Computed values

| Compound | Symmetry | Case | Method | Remark | Result |
|---|---|---|---|---|---|
| Sc₂GeS | No. 166 | substitutional N on the S site, 1-in-7 replacement | r2SCAN | - | substitution energy 1.9 eV |
| SnNi2SeS2 | C2/m | - | SevenNet-l3i5 (machine-learned potential) | - | shear modulus (Hill average) 18.14 GPa; Young's modulus (Hill average) 47.10 GPa; highest zone-centre vibration of the computed cell 322.7 cm⁻¹; energy of mixing from SnNi2Se3 and SnNi2S3 in the P-3m1 structure -4.029 meV/atom; Poisson's ratio (Hill average) 0.298; longitudinal speed of sound in a polycrystal 3.397 km/s |
| A15 Nb₃In | - | substitutional Au on the In site, 6.25% Au-doped | r2SCAN | - | lattice constant a 5.301 Å; mean distance from the doped site to its 12 nearest neighbours 2.935 Å; change in volume per atom -0.468 % |
| GdSeO₃Cl | No. 62 | (010) surface plane, slab thickness = 10.5 Å | HSE06 | - | electron affinity 2.5 eV |
| Y₃Al | No. 221 | (311) surface plane, slab thickness = 8.5 Å | HSE06 | - | calculated band gap 0.0 eV |
| Y₄Sc₃InN₈ | No. 44 | substitutional Hf on the Y site (site 4 of 4), 1-in-8 replacement | r2SCAN | doubtful | substitution energy -0.5 eV |
| Ge₂SnN₄ | No. 160 | - | PBEsol | doubtful | mean electronic relative permittivity 7.652; long-wavelength refractive index (mean over directions) 2.766 |
| BaSrLaO3 | C2/c | - | MACE-MPA-0 (machine-learned potential) | - | shear modulus (Hill average) 39.81 GPa; Young's modulus (Hill average) 98.80 GPa; highest zone-centre vibration of the computed cell 287.8 cm⁻¹; energy of mixing from Ba2LaO3 and Sr2LaO3 in the Immm structure 3.532 meV/atom; Poisson's ratio (Hill average) 0.241; longitudinal speed of sound in a polycrystal 4.457 km/s |
| Hf₂Co₃Ge | No. 194 | - | r2SCAN | - | formation energy -0.4 eV per atom |
| K₂BaTa₃O₉ | No. 164 | substitutional W on the Ta site (site 2 of 2), 1-in-6 replacement | PBEsol | - | substitution energy 2.6 eV |
| IrPd₅ | No. 187 | - | r2SCAN+SOC | - | density of states within about 0.2 eV of the Fermi level 1.806 states/eV per atom |
| BaSr2AlO | P4/mmm | - | r2SCAN+rVV10 | doubtful: the cell and its end members may not have kept one structure | energy of mixing from Ba3AlO and Sr3AlO in the Pm-3m structure 16.70 meV/atom |
| CsPO₂H₂ | No. 62 | - | HSE06 | - | formation energy -1.4 eV per atom |
| Nb₅Cu | No. 123 | - | PBEsol | - | density of states within about 0.2 eV of the Fermi level 0.974 states/eV per atom |
| TiAuAl | No. 107 | (110) surface plane, slab thickness = 4.1 Å | PET-MAD-S 1.6 (machine-learned potential) | - | surface energy 1.5 J/m² |
| Ir₂Cu₂S₃O₃ | No. 8 | - | PBEsol | - | calculated band gap 0.0 eV |
| TiWPt₂Si₄ | No. 123 | neutral Pt vacancy (next to 2 Pt, 8 Si and 4 W), 32-atom host supercell, chemical potentials taken from the elemental phases | r2SCAN+SOC | - | formation energy 1.6 eV |
| Cu₂I₄BrCl | No. 6 | - | LDA | - | electron effective mass 1.99 electron masses |
| Ba₈RhPtAg₂ | No. 10 | neutral Ba vacancy (next to 2 Ag and 1 Rh), 24-atom host supercell, chemical potentials taken from the elemental phases | r2SCAN | - | formation energy 1.8 eV |
| cation-ordered orthorhombic zinc titanium nitride | - | - | PBEsol | - | volume 12 Å³ per atom |
| NaBaScSi₂O₇ | No. 11 | substitutional N on the O site (site 1 of 5), 1-in-14 replacement | revPBE0 | - | calculated gap between filled and empty levels 3.926 eV; net spin moment of the cell 1 μB; largest spin moment on one atom 0.612 μB |
| Ta₂RuFe₃ | No. 194 | (101̄0) surface plane, slab thickness = 8.2 Å | HSE12 | - | calculated band gap 0.0 eV |
| In2BiO5 | C2/c | - | HSEsol+SOC | doubtful: the cell's symmetry or starting geometry may have kept it from a lower structure | density of states within about 0.4 eV of the Fermi level 0.199 states/eV per atom |
| barium zirconium oxide (BaZrO₃) | No. 140 | substitutional Re on the Zr site, 1-in-6 replacement | PBEsol | doubtful: the moment doesn't fit the electron count, so bands are partly filled on this k-mesh | net spin moment of the cell 2.875 μB; largest spin moment on one atom 1.411 μB |
| InCrO3 | R-3 | (10-11) surface, 8.6 Å film | r2SCAN | - | ionization energy 5.2 eV |
| stannite-type CZGeS | - | substitutional Se on the Cu site, 1-in-8 replacement | r2SCAN | doubtful | net spin moment of the cell 0.333 μB; largest spin moment on one atom 0.079 μB |
| Pt8Pd | I4/mmm | - | PET-MAD-S 1.6 (machine-learned potential) | without LO-TO splitting | highest zone-center phonon 170 cm⁻¹ |
| orthorhombic calcium metastannate | - | substitutional Na on the Ca site, 1-in-8 replacement | r2SCAN | - | net spin moment of the cell 0.999 μB; largest spin moment on one atom 0.169 μB |
| Rb₂SrCdAs₂ | No. 115 | neutral Rb vacancy, 24 atoms per supercell | r2SCAN | - | net spin moment of the cell 1 μB; largest spin moment on one atom 0.188 μB |
| SmTlSe₂ | No. 166 | (112̄0) surface plane, slab thickness = 4.2 Å | r2SCAN | - | calculated band gap 0.3 eV |
| YGaO₃ | No. 15 | neutral O vacancy (site 1 of 3), 40 atoms per supercell | LC-ωPBE | - | calculated widest gap near the Fermi level 8.767 eV; calculated gap between filled and empty levels 8.767 eV |
| monoclinic LaTaO4 | P21/c | - | HSE06 | - | calculated widest gap near the Fermi level 5.097 eV; calculated gap between filled and empty levels 5.097 eV |